Simulation summary

When Hf₃TaC₂N₂ (011̄5) (R3̄m, rhombohedral) is calculated with r²SCAN, the γ_surf is 2.1 J/m2.

When CuSbSe (Pmn2₁, orthorhombic) is calculated with the Boltzmann equation for a metal (on r²SCAN's electron-phonon coupling, with PBEsol's spin-orbit correction), the r2SCAN electron mean free path at 300 K, including any spin-orbit correction is 4.8 nm, the r2SCAN electron-phonon resistivity at 300 K, SOC-corrected where applicable is 51.66 uOhm cm, the electrical resistivity of a square nanowire 8 nm wide at 300 K (r2SCAN, with any SOC correction) is 56.0 uOhm cm, the Drude momentum relaxation time of electrons at 300 K in r2SCAN, with any spin-orbit coupling correction included is 6.4 fs, the resistivity anisotropy ρ_max/ρ_min (r2SCAN, with any spin-orbit correction) is 2.19 and the electrical resistivity due to phonon scattering at 300 K in the direction of highest conductivity (r²SCAN plus any spin-orbit coupling correction) is 42.28 uOhm cm.

When CuHg₂GaS₄ (I4̄, tetragonal) is calculated with HSE, the smallest HSE06 direct gap between the first and second conduction bands near the band edge (up to 5 eV) is 2.22 eV.

We ran r²SCAN on PaRuSiP₇ (P3̄, trigonal) and found that its enthalpy of formation is -0.5 eV atom⁻¹.

When NaYO₂ (R3̄m, rhombohedral) (temperature: 300) is calculated with Boltzmann equation in r²SCAN, the lattice thermal conductivity (κ_xx + κ_yy + κ_zz)/3 at 300 K in r2SCAN is 8.3 W/mK, the 300 K lattice thermal conductivity (LTC) in the lowest-κ direction from r2SCAN Boltzmann transport calculations is 4.30 W/mK, the r2SCAN Boltzmann-transport lattice thermal conductivity anisotropy (highest/lowest direction) at 300 K is 2.39, the ⟨Γ/ω⟩ (phonon BTE, r2SCAN, 300 K) is 2.27 % and the off-diagonal share of the lattice thermal conductivity at 300 K from r2SCAN Boltzmann transport is 2.49 %.

When KPt₂S₃ (R3̄m, rhombohedral) is calculated with r²SCAN+rVV10, the net spin moment is 0.0 μ_B/atom.

When CaPr2Ni2 (R-3m) is calculated with r²SCAN, the bulk modulus B_0 is 35 GPa.

We ran r²SCAN on MgGa₂As₂ (101̄4) (R3̄m, rhombohedral) and found that its γ_surf is 0.5 J/m2.

We ran HSE on K₂Li₄Lu₄O₉ (C2/m, monoclinic) and found that its net spin moment is 0.0 μ_B/atom.

When InSnSbO₆ (P4₂nm, tetragonal) is calculated with r²SCAN, the D_calc is 6.84 g/cm3, the formation energy with respect to competing phases is 3 meV per atom and the cohesive energy E_c is 4.57 eV atom⁻¹.

We ran r²SCAN on CaTaN₂ (P6₃/mmc, hexagonal) (remark: the magnetic order is undecided) and found that its largest site-resolved magnetic moment is 0.21 μ_B, its spontaneous magnetization is 0.14 T, its absolute spin polarisation at the Fermi level is 33 % and its energy gain of the FM state over the most stable alternative spin configuration is 3 meV per magnetic atom.

When VTcN₄H₄ (Pbcm, orthorhombic) is calculated with r²SCAN+rVV10, the enthalpy of formation is -0.5 eV atom⁻¹.

We ran PBEsol+DMFT at 600 K with no U on the anions, paramagnetic, at long wavelengths on CaCo2Sb2O8 (Cmce) (double counting: following, bands: pbesol, kelvin: 600, wavelength: 633) and found that its n(ω→0) from DMFT is 2.19.

When BaSr₃Al₂Ir₂SbAsO₆ (P4mm, tetragonal) is calculated with r²SCAN, the calculated bandgap is 0.0 eV.

When chalcopyrite BeSnAs₂ is calculated with HSE, the mean atomic volume is 22 Å³/atom.

When Zr₂TiO₆ (P4₂/mnm, tetragonal) is calculated with HSE, the calculated smallest valence-to-conduction band separation at the same k-point is 4.32 eV, the calculated band gap in the presence of spin-orbit coupling is 4.24 eV, the D_calc is 5.06 g/cm3 and the formation energy with respect to competing phases is 65 meV per atom.

When Zn₂GeS₄ (I4̄2m, tetragonal) is calculated with G0W0@r²SCAN (with r²SCAN's spin-orbit coupling added), the smallest direct bandgap in single-shot GW (G₀W₀) with spin–orbit effects is 4.01 eV and the calculated difference between the direct and fundamental band gaps (G0W0+SOC) is 0.00 eV.

We ran anisotropic Eliashberg theory in r²SCAN on V5B6 (Cmmm) and found that its T_c (anisotropic Eliashberg, r2SCAN, any SOC correction included) is 0.0 K.

When Ag₄MgCdGe₂Te₈ (P4̄, tetragonal) (temperature: 900, bands: hse06, carriers: holes, doping: 19) is calculated with perturbation theory (r²SCAN), the ε_∞ (AMSET input) is 10.7.

We ran r²SCAN on MgCo₂O₄ (P4₁22, tetragonal) and found that its MFP below which phonons contribute 50% of κ_lat at 300 K (r²SCAN, BTE) is 150.3 nm, its r2SCAN BTE 4ph share of heat-carrying phonon scattering at T = 300 K is 3.7 % and its r2SCAN-calculated κ_ph/CLTE at T = 300 K is 5.17 MW/m.

When TiTaB₂ (Pmc2₁, orthorhombic) is calculated with r²SCAN, the enthalpy of formation is -0.9 eV atom⁻¹.

When SiTe₂ (1 0 0) (I4̄2d, tetragonal) is calculated with r²SCAN+rVV10 (remark: may be polar), the γ_surf is 0.6 J/m2.

We ran r²SCANh on Al₂Zr₅O₁₃ (P2/m, monoclinic) and found that its mean atomic volume is 18 Å³/atom.

We ran HSE on MgTiN₂ (Fd3̄m, cubic) and found that its calculated smallest valence-to-conduction band separation at the same k-point is 0.99 eV.

We ran r²SCAN on TaIrAl (1 1 2) (Cmcm, orthorhombic) and found that its workfunction is 4.6 eV.

When Er2HfSeS4 (Pnma) is calculated with r²SCAN, the enthalpy of formation is -2.1 eV atom⁻¹.

We ran r²SCAN on Ba₃Au₄Al₄ (Immm, orthorhombic) and found that its D_calc is 7.63 g/cm3, its formation energy with respect to competing phases is 76 meV per atom, its cohesive energy E_c is 3.72 eV atom⁻¹ and its N(E_F) is 0.64 per eV per atom.

We ran r²SCAN+rVV10 on WMoI₄ (Cmc2₁, orthorhombic) (temperature: 300) and found that its c-axis lattice thermal conductivity at 300 K from the Boltzmann transport equation with r2SCAN is 0.89 W/mK.

We ran HSE on Mg2CdTe3 (P42/mmc) and found that its calculated smallest valence-to-conduction band separation at the same k-point is 2.37 eV, its D_calc is 3.54 g/cm3 and its formation energy with respect to competing phases is 96 meV per atom.

When Sr2EuMgSi2O8 (P2/c) is calculated with r²SCAN, the enthalpy of formation is -3.2 eV atom⁻¹.

We ran PBEsol+U on Cr₂TiO₅ (C2/c, monoclinic) and found that its static dielectric constant κ is 41.

We ran HSE on V₂F₅ (C2/c, monoclinic) and found that its calculated bandgap is 1.7 eV.